Simulation summary

When interstitial H in amorphous Sn-Zn oxide (Sn:Zn = 1:2) (154-atom sample no. 3, Fermi level at the conduction band minimum, against ½H2) is calculated with DD-PBE0 (remark: a learned potential made the glass; the activation energy is too high, to judge by measurements on In-Ga-Zn oxides), the sum of the lowest formation energy and the long-range migration barrier, charge +1 is 0.66 eV.